PdSi (palladium silicide) in Pnma, self-supporting film (orientation (100), thickness 1.12 nm), 16 atomic layers, both faces Si-terminated and cut 0.97 Å above the next Pd layer, 300 K, current along [010], by projection on atomic spheres; r²SCAN; fraction of the ballistic conductance carried by layer 7 from the top (Pd): 7.4 %; fraction of the ballistic conductance carried by layer 8 from the top (Si): 2.5 %